DFT results

1. Li4OBr2 (space group I4/mmm), -1% biaxial strain in the (110) plane: r²SCAN CBM effective mass 0.46 m_0